Simulation summary

| Compound | Space group | System | Functional | Remark | Electron effective mass [m₀] |
|---|---|---|---|---|---|
| La$_4$Hf$_2$ZrO$_{12}$ (lanthanum hafnium zirconium oxide) | R$\bar{3}$, No. 148 | - | DFT-PBE | - | 1.49 |
| CdHgZnS$_3$ (cadmium mercury zinc sulfide) | P3m1, No. 156 | - | DFT-PBEsol | - | 0.07 |
| YBiSbO$_4$Br | I4/mmm, No. 139 | - | DFT-PBEsol | - | 0.23 |
| alpha-germanium(II) sulfide | - | - | rVV10 | doubtful | 0.57 |
| CdTeMoO$_6$ | P$\bar{4}$2$_1$m, No. 113 | - | r2SCAN+D3(BJ) | - | 1.65 |
| AlScO$_3$ (aluminum scandium oxide) | R32, No. 155 | - | PW91 | - | 1.85 |
| NaScZn$_4$N$_4$ (sodium scandium zinc nitride) | P2/m, No. 10 | - | DFT-PBE | - | 0.15 |
| BeTe | F-43m | - | DFT-PBEsol | - | 0.34 |
| Pd3P2S8 | P-3m1 | sheet, 2 layers | PBE+D3(BJ) | - | 2.37 |
| platinum disulphide | P$\bar{3}$m1, No. 164 | 2D sheet, layer count 2 | DFT (LDA) | doubtful | 0.35 |
| SnCSi10 | C222 | - | optB88-vdW | doubtful: the gap is so narrow that the bands may be inverted | 0.25 |
| TiSn$_3$S$_7$Se | Cm, No. 8 | - | DFT-PBEsol | - | 0.83 |
| Li$_4$SrN$_2$ (lithium strontium nitride) | I4$_1$/amd, No. 141 | - | DFT-PBEsol | - | 0.27 |
| ordered Cs$_{0.5}$Rb$_{0.5}$CdBr$_3$ | Fm$\bar{3}$m, No. 225 | - | rSCAN | - | 0.17 |
| cubic antiperovskite trisodium oxybromide | - | - | PW91 | - | 0.32 |
| 3R-molybdenum(IV) selenide | R3m, No. 160 | 2D sheet, layer count 2 | DFT (LDA) | doubtful | 0.71 |
| WMoS2Se2 | Cm | sheet, 1 layer | optB88-vdW | - | 0.44 |
| Al$_2$GaSe$_2$S | Cm, No. 8 | - | PBE+D3(BJ) | doubtful | 0.45 |
| ordered In$_{0.4}$Al$_{0.4}$Ga$_{0.2}$As$_{0.8}$Sb$_{0.2}$ | Cm, No. 8 | - | DFT-PBEsol | - | 0.03 |
| tungsten(IV) sulfide | P6$_3$/mmc, No. 194 | 2D sheet, layer count 4 | PBE+D3(BJ) | - | 0.55 |
| ordered Mg$_{0.2}$Zn$_{0.6}$Cd$_{0.2}$O | Cm, No. 8 | - | PBE+D3(BJ) | - | 0.16 |
| K2PO3F | Pnma | - | DFT-r2SCAN | - | 0.53 |
| ordered GeS$_{0.5}$Se$_{0.25}$Te$_{0.25}$ | Pm, No. 6 | - | MS2 | - | 0.33 |
| ordered InP$_{0.5}$As$_{0.25}$Sb$_{0.25}$ | Pmm2, No. 25 | - | r2SCAN+D3(BJ)-ATM | doubtful: the gap is so narrow that the bands may be inverted | 0.03 |
| AlInBPAs2 | C2221 | - | DFT-r2SCAN | - | 0.16 |
| monoclinic Al<sub>4</sub>GaInN<sub>6</sub> | No. 8 | - | PBE+D3(BJ) | - | 0.27 |
| W$_2$MoTe$_4$Se$_2$ | - | 2D sheet | DFT-r2SCAN | - | 0.41 |
| ordered Hf$_{0.5}$Ti$_{0.5}$Si$_{0.5}$Ge$_{0.5}$O$_4$ | I$\bar{4}$m2, No. 119 | - | MS2 | doubtful | 5.71 |
| Cd$_3$F$_2$Br$_3$Cl | Fmm2, No. 42 | - | DFT-PBEsol | - | 0.28 |
| MgZn$_2$Si$_3$N$_6$ | P31m, No. 157 | - | r2SCAN+D3(BJ)-ATM | - | 0.28 |
| SiSSe | P3m1, No. 156 | 2D sheet, layer count 3 | r2SCAN+D3(BJ) | - | 0.26 |
| Sn2SiGeO8 | Pmmm | - | DFT-r2SCAN | - | 0.25 |